According to PBEsol ΔSCF on r2SCAN geometries, Cl on S's site next to a vacancy of Mo in 2H-MoS2 [P63/mmc] (2H polytype, at the measured lattice, charge -3, atom: S with 2 Mo at 2.35 to 2.36 Å, 2.5 Å from the defect) (remark: such values missed their lab check, which had only other elements) has a change in sulfur 2p binding energy from its perfect-crystal value of -2.30 eV. According to DFT-LDA, zinc-blende-type Al0.67Sc0.33N alloyed with Zn and Hf at cation fractions of 4.17% and 4.17%, respectively (cell and ions relaxed to zero stress, single Al28Sc16Hf2Zn2N48 SQS cell) (remark: not checked against measurements) has a lattice parameter a of 4.524 Å. According to optB88-vdW//rev-vdW-DF2, the reaction Ir(hfac)(CO)2* → Ir(hfac)(CO)* + CO* on Ir(111) precovered with 5.6 NH per nm² (1.61 nm² cell, hfac: hexafluoroacetylacetonate) (remark: the same calculation in rev-vdW-DF2 missed its lab check on clean surfaces' barriers; the layer rearranges into a lower form than its reference; the layer has a lower arrangement that the search missed; the barrier may be too high, as the path starts above the reactants' lowest state; counts from the reactant's rearranged layer; the top may be too high, as its layer is in a higher form than the reactant's; the search may have missed a lower arrangement of the layer) has a forward activation barrier from the adsorbed reactant of 0.80 eV. At the rev-vdW-DF2 level, the reaction H2* + Cl* → HCl* + H* on Ni/Si-terminated NiSi(010) (axes b < a < c) shows a breaking H–H bond length in the transition state of 1.16 Å, a d(H–Cl) at the transition state for the incipient bond of 1.44 Å, an imaginary frequency of the transition state (magnitude, rigid slab) of 131 cm⁻¹, a net atomic Bader charges summed over the adsorbate in the transition state of -0.66 e and a ZPE correction to the forward barrier of -0.05 eV. At the HSE06 (partly with r2SCAN force constants) + T-matrix and Boltzmann transport level, the point defect Cr_Ga in 3C-GaP (q = -1, S = 4/2, without phonon–carrier scattering, n_def = 1×10²⁰ cm⁻³) (remark: the same calculation in r2SCAN missed its lab check on dopants that give free carriers; the defect's scattering is probably a little low; leaves out scattering by the defect's spin or reorientation; rough, as its electronic state depends on the k-points) shows a phonon heat conductivity at a temperature of 200 K of 40.4 W/m·K, a phonon heat conductivity at a temperature of 400 K of 24.0 W/m·K and a phonon heat conductivity at a temperature of 600 K of 17.7 W/m·K. According to PBEsol on HSE06 geometries, a nearest-neighbor N_As–S_As pair in zinc-blende GaAs [F-43m] (charge 0, spin 1/2, about Cs symmetry, nucleus: Ga with 4 As at 2.45 to 2.47 Å, 7.57 Å from the atom with the most spin) (remark: this charge is never the stable one; probably depends on the cell's size; rough, as it's sensitive to the k-mesh; the isotropic part lacks core polarization) has an A_iso(⁶⁹Ga) of 109 MHz and a Ga-69 dipolar hyperfine constant A_dip (A∥ = A_iso + 2A_dip) of 1.62 MHz. At the r2SCAN ΔSCF on r2SCAN+rVV10 geometries level, an I atom (bonded to Si, and to Si of the surface; one of 2 alike) of intact adsorbed SiH2I2 on bare β-Si3N4 (0001) surface (coverage 0.67 × 10¹⁴ cm⁻²) (remark: its lab check passed, but had no case like this; the surface is metastable, as it has a lower form; at best metastable, as a reacted form is lower) shows an I 3d5/2 core ionization energy (relative to the vacuum level of the surface with no adsorbate, calibrated using one experimental peak) of 627.03 eV. According to harmonic transition-state theory on RPBE//rev-vdW-DF2, the reaction SiH3N(CH3)2* → N(CH3)2* + SiH3* on Co/Si-terminated CoSi(100) precovered with 1.9 (EtCp) per nm² (1.56 nm² surface supercell) (remark: an adsorbed state may be short-lived; it may split as it lands; only an estimate, as no saddle converged; may be too fast, as any rise to the separated fragments isn't counted) has a log10 of the forward rate constant in s⁻¹ at 200 °C of 7.5, a log10 of the forward rate constant in s⁻¹ at 300 °C of 8.6 and a log10 of the forward rate constant in s⁻¹ at 400 °C of 9.3. According to LAK with a full core hole on r2SCAN geometries, an O atom (neighbours Ga at 1.98 Å (which has 5 O), In at 2.08 Å (5 O), In at 2.24 Å (6 O), Zn at 2.30 Å (5 O)) in amorphous InGaZnO4 of low density (5.53 g/cm³) (defect-free, quenched sample 7, 1 eV broadening, energy scale calibrated to ZnO's measured peak) (remark: such values missed their lab check; a learned potential made the glass) has a X-ray absorption onset E_onset at the O K edge (0.25 Mb criterion) of 531.65 eV, an absorption-weighted mean photon energy ⟨E⟩ at the O K edge from 528 to 548 eV of 538.14 eV and a photon energy at the only peak of the oxygen K-edge X-ray absorption spectrum of 534.4 eV. At the r2SCAN+rVV10 on rev-vdW-DF2 geometries level, an ordered monolayer of the alcohol C4H10O (R-OH → RO* + H*, R = butyl, H* on a surface anion) on clean (10-10) facet of AlN (remark: not checked against measurements; a small difference, which magnifies errors) shows an energy change per molecule added on taking the packing density from 2.59 to 3.24 per nm² (negative if energy is released) of -4.4 eV and an energy change per molecule added on taking the packing density from 3.24 to 4.32 per nm² (negative if energy is released) of -2.9 eV. At the r2SCAN meta-GGA level, an O atom (bonded to 1 In and 3 Zn; 2.87 Å from the defect) at interstitial H (charge -1; as a hydroxyl; nearest metals Zn at 2.5 Å, Zn at 2.7 Å, Zn at 2.8 Å, Zn at 2.8 Å and Ga at 3.0 Å) in amorphous In-Ga-Zn oxide (In:Ga:Zn = 1:1:4) (remark: not checked against measurements; a learned potential made the glass; metals trap two of the electrons, and in HSE06 such forms are almost never as stable as charge +1; without the cell's charged background, about 0.2 eV higher per unit of positive charge; with the core hole its sign may differ) shows an initial-state chemical shift of the O 1s binding energy from its mean in the defect-free film of -0.09 eV and an initial-state ΔBE(O 1s) vs. the same atom without the defect of 0.06 eV. At the optB86b-vdW on r2SCAN geometries level, the point defect Fe_Al in IrAl [Pm-3m] (remark: not checked against measurements) shows a dissolution energy of Fe with elemental bulk Fe and Al as reference states of 1.77 eV. At the PBE0-D3(BJ)/SMD//B3LYP-D4 level, oxidation of Si(SiH3)2(OH)-H at its Si-H bond by H2O2 with added HF in aqueous solution (cluster model of Si) (3 more explicit waters, c(etchant) = 1 mol/L, etchant preassembled, oxidation in multiple steps) (remark: this method missed its lab check; in ωB97M-V/SMD it lies below a neighboring minimum, so is no barrier from that side) shows a Gibbs free energy of the first transition state (Si-O bond formation and H transfer) relative to the separated reactants at 25 °C of 68.3 kJ/mol. According to optB88-vdW//rev-vdW-DF2, the reaction Al(C2H5)3* → Al(C2H5)2* + C2H5* on Al/Sc-terminated Al3Sc(111) precovered with 2.5 (Cp) per nm² (2.03 nm² cell) (remark: the same calculation in rev-vdW-DF2 missed its lab check on clean surfaces' barriers; the clean surface's cell may differ in width) has a ΔEa,app (covered − clean), with gas-phase reference states of 0.41 eV. According to HSE06 on r2SCAN geometries, N_P at the B core of the 30° Shockley partial dislocation in BP [F-43m] (Burgers vector 1/6⟨112⟩, line along ⟨110⟩, glide plane (111), core structure: glide set, with its core atoms paired along the line, one defect per 12.8 Å of line) (remark: the same calculation in r2SCAN missed its lab check in Si) has a binding energy to the dislocation in charge state 0 (positive = attractive) of 0.65 eV. According to r2SCAN+rVV10 + harmonic transition-state theory on rescaled r2SCAN geometries and vibrations, diffusion of interstitial Br in Ru2Al3 [I4/mmm] (slowest direction, parallel to [001]) (remark: not checked against measurements; the small cell strains the interstitial, raising its energy; the small cell strains the saddle, raising its energy; most of the impurity would be trapped at vacancies, so a measured diffusivity would be lower; reaching this path from the most stable site may cost more) has a base-10 logarithm of the diffusivity D (m²/s) at 100 °C of -48.9, a base-10 logarithm of the diffusivity D (m²/s) at 400 °C of -29.6, a base-10 logarithm of the diffusivity D (m²/s) at 800 °C of -20.7, an activation energy for diffusion from the Arrhenius slope at 400 °C of 3.20 eV and a log10 of the diffusion pre-exponential factor D0 (m²/s) at 400 °C of -5.6. According to r2SCAN meta-GGA, an extra Ge atom in organosilicate glass (SiCOH) with one methyl group to three Si (charge +1, mean over cells' lowest sites) (remark: the glass is a bond-switching model) has a net atomic charge of Ge from Bader analysis of 0.78 e and a spin moment of the whole cell (N↑ − N↓) of 1 Bohr magnetons. According to r2SCAN ΔSCF on r2SCAN+rVV10 geometries, a C atom (bonded to 3 H and N; C-N 1.46 Å; one of 4 alike) of intact adsorbed Sn(NMe2)4 on clean (110) surface of tungsten (coverage 0.88 × 10¹⁴ cm⁻²) (remark: not checked against measurements; at best metastable, as a reacted form is lower) has a work-function-corrected C 1s binding energy shift (adsorbate-free surface Φ added) from C bonded to 3 H and N in tetrakis(dimethylamido)tin(IV) vapour of -0.84 eV, a C 1s initial-state CLS (vs. C bonded to 3 H and N in gas-phase TDMASn, adsorbate-free surface work function added) of 1.56 eV and a final-state (screening) part of the C 1s shift (relative to C bonded to 3 H and N in gaseous Sn(NMe2)4, after adding the adsorbate-free surface's work function) of -2.40 eV. At the ωB97M-V/SMD//B3LYP-D4 level, the first intermediate in the cleavage of the Sn–O bond of the SnO cluster model Sn(OH)-OSnOH by HF2⁻ in water (3 further explicit waters, etchant at 1 mol/L, a path on which the metal first binds the new group; at this point: with the bond whole and a new group other than water on the metal) shows a WBI(Sn–O_leaving) of 0.50, a net atomic charge of the tin centre from intrinsic atomic orbitals of 1.18 e, an IAO charge on the leaving O of -0.86 e and a Wiberg bond index of the newly formed Sn–F bond of 0.44. According to PBEsol on rescaled r2SCAN geometries, a freestanding 1.32-nm-thick (100)-oriented thin film of TaN [Fm-3m] (thickness of 6 atomic planes) (remark: not checked against measurements) has an E − E_bulk per atom at 0 K of 0.103 eV atom⁻¹ and a surface excess energy based on nominal area at 0 K of 1.03 J/m^2. At the r2SCAN+rVV10 level, Re_4/ML-WS2 (ML = monolayer) (lowest-energy isomer identified, without surface reaction) (remark: this method missed its lab check; rests on an intact structure that is metastable against reacting with the surface) shows a ΔE per atom relative to bulk metal of 3.86 eV, an average energy per atom needed to remove all atoms of the cluster from the surface to vacuum as free atoms of 4.10 eV and a binding energy relative to separate adsorbed clusters of 2 and 2 atoms (positive if bound) of 5.13 eV. According to HSE06 on r2SCAN geometries, diamond-structure Ge (Fd-3m) in which Cd replaces 1.56% of the atoms (N_Cd = 6.8×10²⁰ cm⁻³) (periodic arrangement of neutral dopant atoms, undoped bulk r2SCAN cell dimensions, without spin-orbit coupling, E_CBM evaluated at L) (remark: this method missed its lab check; the band is ill-defined at some k-points; the mass is rough, as the band is strongly mixed) has a hole effective mass from the plasma frequency of 0.330 m_0 and an intraband plasma frequency of 2.39 eV. According to ωB97M-V//r2SCAN+rVV10, the reaction Zr* + 4 F* + 3 Htfac(g) → ZrF(tfac)3(g) + 3 HF(g) (tfac = trifluoroacetylacetonate) at the added Zr atom (originally bonded to 6 F) on β-ZrF4(100) with one added ZrF4 unit (surface unit cell of 1.54 nm²) (remark: r2SCAN+rVV10 missed its lab check on which materials etch) has a total reaction energy per atom removed of 1.48 eV. According to r2SCAN meta-GGA, F interstitial near the amorphous HfO2/amorphous InGa3Zn2O8 interface (site in a-InGa3Zn2O8 at 5.4 Å from interface no. 1, bound to 1 Ga in the +1 state and to 2 Zn in the -1 state, Fermi energy at the a-InGa3Zn2O8 valence band edge, vs. F2 molecules) (remark: one site in one model; not checked against measurements) has an E_form(q = 0) of -0.88 eV and an E_form(q = -1) of -0.87 eV. According to HSE06+D3(BJ), an S vacancy near the interface of amorphous SiO2 on monolayer MoS2 (1.5 Å into the monolayer MoS2 from interface 1, at a site bonded to 3 Mo) (remark: one site in one model) has an integrated spin density in charge state +1 of 1 Bohr magnetons, a shortest Mo-Mo distance across the vacancy in charge state +1 of 3.19 Å and a largest Hirshfeld atomic magnetic moment, on Mo, in charge state +1 of 0.25 Bohr magnetons. At the r2SCAN+rVV10 with HSE06 band edges level, the point defect K_i in trigonal Te [P3121] (using elemental reference phases for the atomic chemical potentials) (remark: an unsure finite-size correction; a lower state may be missing; not converged with the cell's size; not checked against measurements) shows a defect formation enthalpy with the Fermi energy at midgap of -0.27 eV and a favoured charge state with the Fermi energy at the middle of the band gap of 1 e. At the r2SCAN-D4//ωB97X-D3(BJ) level, the post-reaction complex of the silylation ZrF4 + SiH2Cl2 → Zr(SiHCl2)F3 + HF in the gas phase (total electron spin 0) (remark: not checked against measurements) shows a H_rel (298 K, separated reactants as zero) of 157.4 kJ/mol. At the RPBE//rev-vdW-DF2 level, the bond scission of adsorbed CHOH that gives CH* and OH* on the Al-terminated (10-11) surface of Ni2Al3 (remark: not checked against measurements) shows a ΔrE for separately adsorbed species of -2.73 eV. According to r2SCAN+rVV10//rev-vdW-DF2, N2H4* → NH2NH* + H* on Mo(321) precovered with 10.8 F/nm² (1.11 nm² surface supercell) (remark: not checked against measurements; the layer rearranges into a higher form than its reference, and a lower one may exist) has a ΔrE for separately adsorbed species of -0.38 eV. At the harmonic transition-state theory on optB88-vdW//rev-vdW-DF2 level, the reaction SiH2I2* → SiH2I* + I* on Si-terminated IrSi(011) (axes b < a < c) precovered with 19.1 Ir per nm² (1.57 nm² cell) (remark: the same calculation in rev-vdW-DF2 missed its lab check on clean surfaces' barriers; it may split as it lands; the surface itself rearranges; the saddle is mainly another motion than the bond's breaking) shows a log10 of the forward rate constant in s⁻¹ at 200 °C of 9.0, a log10 of the forward rate constant in s⁻¹ at 300 °C of 9.6 and a log10 of the forward rate constant in s⁻¹ at 400 °C of 10.1. According to ωB97X-D3(BJ), a ligand-exchange intermediate for RhF6(g) + Al(C2H5)3(g) → Rh(C2H5)F5(g) + Al(C2H5)2F(g) (quartet, whose only reacting bonds are the old Rh-F and the new Al-F, off the path) has a distance between the Rh and F atoms whose bond is broken in the reaction of 2.12 Å, a Mayer bond order of the reaction's scissile Rh–F bond of 0.34, a distance between the Al and C atoms whose bond is broken in the reaction of 2.56 Å, a Mayer bond order of the reaction's scissile Al–C bond of 0.36, a Rh-C internuclear distance for the bond formed in going from reactants to products of 4.30 Å and a Mayer bond index of the Rh-C bond that the reaction creates of 0.00. At the ωB97M-V//ωB97X-D3(BJ) level, gaseous WCl5(thf) (name: pentachloro(tetrahydrofuran)tungsten) (remark: not checked against measurements) shows a vertical EA of 3.01 eV.